Calculated properties

crystal & space group & functional & formation energy [eV/atom] \\
\hline
MgGeN$_{2}$ & No. 156 & SevenNet-l3i5 (machine-learned potential) & -0.4 \\
Al$_{2}$ScLaO$_{6}$ & No. 164 & DFT-r2SCAN & -3.4 \\